Simulation summary

the (0001) rhombohedral NiFe₃ surface (space group R-3m) (6.5 Å thick layer) was studied in HISS (remark: doubtful: it includes the strain energy of another functional's geometry), where its γ_surf equals 1.90 J m⁻². Within N12, a neutral Ag interstitial in rhombohedral Cu₃Ag₄ (space group R3m) (28-atom host supercell, Ag-rich regime) (remark: doubtful: it includes the strain energy of another functional's geometry) is found to have a defect formation enthalpy ΔHf of 1.91 eV. Hf substituting for Ru in B2 TiRu (space group Pm-3m) (1 in 16) was studied in vdW-DF3-opt1, where its DOS within ~0.4 eV of EF equals 0.493 states/eV per atom. Within DFT (PBEsol), a neutral In-on-Au antisite in trigonal Sn₄In₂CuAu (space group P3m1) (32-atom supercell, referenced to the pure elements) (remark: doubtful: the cell, or its vacuum, may be too small for this result) is found to have a defect formation enthalpy ΔHf of 0.66 eV. monoclinic Be₂Si₂P₃As (space group C2) was studied in HISS, where its calculated widest gap in the density of states around EF equals 1.984 eV and its calculated energy separation between the highest filled and lowest empty states equals 1.984 eV. Within HSE06 hybrid DFT, the (11-20) surface of HgSnBi2 (space group R-3m) (4.4 Å film) (remark: doubtful: it includes the strain energy of another functional's geometry) is found to have a γ_surf of 0.18 J m⁻². Within r2SCAN+rVV10, neutral interstitial H in monoclinic ZrPbTl₂S₄ (space group C2/c) (calculated in a cell of 32 atoms) is found to have a calculated widest gap in the density of states around EF of 1.177 eV and a calculated energy separation between the highest filled and lowest empty states of 0.000 eV. Within DFT-LDA, a Ti-on-Zr substitution in orthorhombic CuZrGe (space group Pnma) (1/8 substitution) is found to have a DOS within ~0.4 eV of EF of 0.472 states/eV per atom. Within r2SCAN+rVV10, neutral interstitial H in tetragonal SnGeO₂ (space group P4/nmm) (calculated in a cell of 32 atoms) is found to have a largest displacement magnitude among host-lattice atoms of 0.430 Å. A Mn-on-Cu substitution in tetragonal CuAuMg₄ (space group I422) (1/4 substitution) was studied in r2SCAN+rVV10 (remark: doubtful), where its total spin magnetic moment of the cell equals 3.645 μB. Within HSE06 hybrid DFT, Ce substituting for Y in rock-salt YN (space group Fm-3m) (1 in 16) is found to have a calculated widest gap in the density of states around EF of 1.064 eV and a calculated energy separation between the highest filled and lowest empty states of 0.000 eV. Experimentally, undoped YN (Fm-3m) has a band gap of 1.5 eV. monoclinic Ta₅S₈ (space group C2/m) was studied in r2SCAN meta-GGA, where its mean bond length at the Ta site for 6-fold coordination equals 2.519 Å. tetragonal Ni₅TiAs (space group P4/mmm) was studied in PBEsol+DMFT, where its largest screened d-shell local moment in the paramagnetic phase equals 0.050 μB and its largest instantaneous d-shell moment m_inst equals 1.601 μB. Cd substituting for Al in AuAl (space group P-31m) (1 in 18) was studied in HSE06 hybrid DFT, where its DOS within ~0.4 eV of EF equals 0.190 states/eV per atom. Within r2SCAN meta-GGA, the (010) orthorhombic Zn₆MnMg surface (space group Amm2) (4.1 Å thick layer) is found to have a net spin moment of 0.51 μ_B/atom. Within r2SCAN+SOC, the (11-20) rhombohedral MoTiC surface (space group R3m) (6.0 Å thick layer) is found to have a γ_surf of 3.20 J m⁻². Within DFT-LDA, trigonal BiZrHfSb (space group P-3m1) is found to have a DOS within ~0.2 eV of EF of 0.361 states/eV per atom. The (010) surface of La3Ni4Si2 (space group C2/m) (8.0 Å film) was studied in DFT (PBEsol), where its γ_surf equals 1.51 J m⁻². Within r2SCAN+SOC, triclinic MnMg₂I₃Br₃ (space group P1) is found to have a maximum atom-resolved spin moment of 4.490 μB and a max. abs. orbital moment on a single atom of 0.011 μB. cubic GaIn₃P₄ (space group Pm-3m) was studied in HSE06 hybrid DFT, where its atomic volume equals 19.7 Å³/atom. Sr2AgPdNi8 (space group P-6m2) was studied in MACE-MPA-0 (machine-learned potential), where its ΔHf equals -0.02 eV atom⁻¹. the (11-20) rhombohedral ScNa₂O₆I surface (space group R-3) (8.2 Å thick layer) was studied in DFT (PBEsol), where its EA equals 5.55 eV. Within SCAN+rVV10, a Br-on-S substitution (site 2 of 2) in trigonal TiHf₃S₄Se₄ (space group P-3m1) (1/12 substitution) (remark: doubtful: it includes the strain energy of another functional's geometry) is found to have a ΔE_sub of 0.36 eV. A neutral Pt-on-Cu antisite in orthorhombic Al₆CuPt₂ (space group Immm) (calculated in a cell of 36 atoms) was studied in DFT-LDA, where its DOS within ~0.4 eV of EF equals 0.392 states/eV per atom. Within r2SCAN meta-GGA, monoclinic CuAgLa (space group C2/m) is found to have a calculated band gap Eg of 0.00 eV. Within HSE06 hybrid DFT, a P-on-C substitution in hexagonal TaTi₃C₂ (space group P6₃/mmc) (1/16 substitution) is found to have a ΔE_sub of 1.36 eV. Within HSE06 hybrid DFT, the (100) tetragonal Ta₂ZrN surface (space group P4/nmm) (4.9 Å thick layer) is found to have a DOS within ~0.2 eV of EF of 0.493 states/eV per atom. Within vdW-DF-cx, the (110) surface of full-Heusler TiMn2Ge (space group Fm-3m) (8.2 Å film) (remark: doubtful: it includes the strain energy of another functional's geometry) is found to have a γ_surf of 2.49 J m⁻². the (11-20) β-SrCN₂ surface (5.9 Å thick layer) was studied in r2SCAN meta-GGA, where its EA equals 1.20 eV. Within r2SCAN meta-GGA, a Ru-on-Ni substitution in beta1-Ni₃Si (1/24 substitution) is found to have a unit cell dimension a of 3.481 Å, a doped-site bond distance d_avg, averaged over the 12 nearest neighbours of 2.501 Å and a relative change in mean atomic volume of 1.461 %. The (110) surface of LiAlSe2 (space group I-42d) (10.3 Å film) was studied in PET-OMat-S (machine-learned potential), where its γ_surf equals 0.45 J m⁻². Within r2SCAN+D3(BJ)+SOC, tetragonal In₂Pd₉La (space group P4/mmm) is found to have a DOS within ~0.4 eV of EF of 0.593 states/eV per atom.